DFT results

r²SCAN run on Co3NiO8 (R-3m) finished: DOS within ~0.4 eV of E_F = 0.548 states/eV per atom, spin polarization near the Fermi level = -79.79 %, highest spin magnetic moment among all atomic sites = 0.730 μB
PBEsol run on Hf2ZrVSe8 (P2/m), Nb substituting for Hf (site 1 of 2), 1 in 4 finished: DOS within ~0.4 eV of E_F = 0.300 states/eV per atom, spin polarization near the Fermi level = 56.79 %, net magnetic moment of the simulation cell (spin only) = 2.971 μB, highest spin magnetic moment among all atomic sites = 1.876 μB
r²SCAN run on BaSrZn2SiSn (No. 156), neutral native Zn interstitial (Zn_i), supercell size: 24 atoms finished: DOS within ~0.4 eV of E_F = 0.304 states/eV per atom
LDA run on SnGe (No. 115), P atom occupying a Ge lattice site (P_Ge) (next to 2 Ge and 2 Sn), site fraction 1/16 finished: DOS within ~0.4 eV of E_F = 0.136 states/eV per atom
HSEsol run on Ga3NiRh2 (No. 123), neutral Rh vacancy (V_Rh), supercell size: 24 atoms finished: DOS within ~0.4 eV of E_F = 0.307 states/eV per atom
rev-vdW-DF2 run on WTaS4 (No. 187), vanadium atom occupying a W lattice site, site fraction 1/4 finished: DOS within ~0.4 eV of E_F = 0.477 states/eV per atom
PBEsol run on Co3Y (No. 12), neutral Co vacancy (V_Co) (site 1 of 3), supercell size: 36 atoms finished: DOS within ~0.4 eV of E_F = 1.336 states/eV per atom, spin polarization near the Fermi level = -53.92 %, net magnetic moment of the simulation cell (spin only) = 28.34 μB, highest spin magnetic moment among all atomic sites = 1.444 μB
BLYP run on Cu3Mn3Se8 (No. 166), neutral Mn-on-Cu antisite (Mn_Cu) (4-fold site), supercell size: 28 atoms finished: DOS within ~0.4 eV of E_F = 0.573 states/eV per atom, spin polarization near the Fermi level = 22.86 %, net magnetic moment of the simulation cell (spin only) = 22.58 μB, highest spin magnetic moment among all atomic sites = 4.031 μB
PBEsol run on Ag4Ca3Sr (No. 25), Pb atom occupying an Ag lattice site (Pb_Ag) (next to 2 Ag, 6 Ca and 1 Sr), site fraction 1/16 finished: DOS within ~0.4 eV of E_F = 0.559 states/eV per atom
PBEsol run on AlCuMo3Nb3 (No. 146), Au atom occupying a Cu lattice site (Au_Cu), site fraction 1/4 finished: DOS within ~0.4 eV of E_F = 1.056 states/eV per atom
r²SCAN run on In3PdCa3Ge2 (No. 157), neutral Ge vacancy (V_Ge), supercell size: 27 atoms finished: DOS within ~0.4 eV of E_F = 0.306 states/eV per atom
PBEsol run on Fe7Co (P4/mmm), Cr substituting for Fe (site 1 of 4), 1 in 28 (remark: doubtful) finished: DOS within ~0.4 eV of E_F = 0.826 states/eV per atom, spin polarization near the Fermi level = 13.15 %, net magnetic moment of the simulation cell (spin only) = 67.54 μB, highest spin magnetic moment among all atomic sites = 2.412 μB
LDA run on CrHfSi (No. 62), vanadium atom occupying a Hf lattice site, site fraction 1/8 finished: DOS within ~0.4 eV of E_F = 0.771 states/eV per atom
PBEsol run on Zn6Cu2Mg (No. 12) finished: DOS within ~0.4 eV of E_F = 0.274 states/eV per atom
HSE06 run on Ga4AuRh3La2 (No. 115), neutral O interstitial (O_i), supercell size: 30 atoms finished: DOS within ~0.4 eV of E_F = 0.508 states/eV per atom
PBEsol run on Nb10Ge7 (P-31m), neutral Ge vacancy (6-fold site), 34-atom cell finished: DOS within ~0.4 eV of E_F = 0.636 states/eV per atom